{"formula": "dissociative (e,2e) ionization of gas-phase RuBr(CO)3 to CO⁺ and neutral RuBr(CO)2", "xc": "ωB97M-V//ωB97X-D3(BJ)", "remark": "not checked against measurements", "thermodynamic energy threshold E_thr at 0 K [eV]": 15.43}
{"formula": "the gas-phase dissociative electron attachment e⁻ + Zr(O)H2 → ZrH2⁻ + O", "xc": "ωB97M-V//ωB97X-D3(BJ)", "remark": "not checked against measurements", "thermodynamic energy threshold E_thr at 0 K [eV]": 7.15}
{"formula": "the aqueous equilibrium [Ru(C6H4O2)(H2O)4]⁺ + C6H4O2²⁻ ⇌ [Ru(C6H4O2)2(H2O)2]⁻ + 2 H2O", "case": "ligand, in any protonation state: catecholate", "xc": "ωB97M-V/SMD//B3LYP-D4 with no outer waters", "remark": "this method missed its lab check; the method's mean absolute error on like measurements is 8.1 log units", "binding constant expressed as log10 K at 25 °C": 33.4, "standard free energy of reaction (ΔG°_r, 25 °C) [kJ mol⁻¹]": -190.6}
{"formula": "palladium", "sg": "Fm-3m", "case": "(111) ISF, normal strain of −3% across the plane (negative = compressive), σ_⊥ held at the resulting value and its work included", "xc": "PBEsol on r²SCAN geometries", "remark": "not checked against measurements", "fault energy per unit area [mJ/m²]": 205}